Simulation summary

| crystal | symmetry | theory | arithmetic mean of the Voigt and Reuss shear moduli [GPa] | aggregate Young's modulus Y (VRH) [GPa] | elastic constant C11 [GPa] | elastic constant C12 [GPa] | elastic constant C13 [GPa] | elastic constant C33 [GPa] |
|---|---|---|---|---|---|---|---|---|
| tetragonal InAu2Cu | #123 | PET-OMat-S (machine-learned potential) | 19.40 | 54.78 | 128.4 | 83.96 | 95.55 | 129.6 |